Simulation summary

melt-quenched amorphous (ZnO)0.791(In2O3)0.073(Ga2O3)0.056(SnO2)0.079 by r²SCAN with HSE06's shift (remark: a learned potential made the glass) → index of refraction at 633 nm 2.050
melt-quenched amorphous (Al2O3)0.288(HfO2)0.485(Sc2O3)0.121(Ta2O5)0.106 by r2SCAN meta-GGA (remark: a learned potential made the glass) → static relative permittivity εr 15.7